First-principles data

[HSE06+D3(BJ)] trigonal S2Se4Sn2Zr in P3m1: volume = 23 Å³ per atom
[HSE06] Co2RuSn in Fm-3m (remark: doubtful: the cell is unstable against strain in DFT): bulk modulus = 147 GPa
[MACE-MPA-0 (machine-learned potential)] GeSiO4 in Cmmm, -0.8% biaxial strain in the (010) plane: energy relative to the unstrained cell = 2.668 meV/atom, mean in-plane stress, positive in tension = -6.128 GPa
[r2SCAN] cubic Ba2MnO6Te in Fm-3m, under biaxial strain of -1.5% in the (001) plane (remark: not the ground state): net moment = 0.5 μB per atom
[WC+SOC] FeGa in Pm-3m, on the lattice of FeAl: net moment = 0.3 μB per atom
[evGW@r2SCAN] triclinic Cu2S3SeSnZn in P1, +2% uniaxial deformation along [010]: calculated smallest direct gap = 0.587 eV
[PBEsol] monoclinic GaO4Rb2Sc in P2/m: static permittivity = 18
[HISS] triclinic Au2In7Sn in P1 (remark: doubtful): density of states within about 0.4 eV of the Fermi level = 0.309 states/eV per atom, energy of mixing from AuSn4 and AuIn4 in the Ccce structure = -8.882 meV/atom
[r2SCAN] CaAuRuSi2 in I-4m2: density = 7.567 g/cm³, mean distance to the nearest neighbour = 2.584 Å, lattice constant a = 4.100 Å, lattice constant c = 10.29 Å, mean distance from the Au site to its 4 nearest neighbours = 2.460 Å
[PET-OMAD-S+D3(BJ) (machine-learned potential)] monoclinic In2N5Sc2Y in Cm: volume = 12 Å³ per atom
[LDA] hexagonal Ga2InSb3 in P6_3mc: energy of formation = -0.1 eV per atom
[PBEsol] rhombohedral AlInS3 in R3c: elastic Debye temperature = 383.8 K
[r2SCAN+D3(BJ)] Zn2SnSe4 in I-4 (remark: doubtful): static permittivity = 10
[PBEsol] Ba3SrZn2P2Sb2 in Pm (remark: without LO-TO splitting): top optical phonon = 350 cm⁻¹
[r2SCAN] cubic AgCuInSc in F-43m, under biaxial strain of +2% in the (001) plane: density = 7.680 g/cm³, mean distance to the nearest neighbour = 2.856 Å, shortest distance from Sc to its first shell of neighbours = 2.856 Å, longest distance from Sc to its first shell of neighbours = 2.856 Å, strain normal to the (001) plane = -2.740 %
[PBEsol] rock-salt CaO in Fm-3m: static permittivity = 16 [experiment: static permittivity 12 (NaCl type)]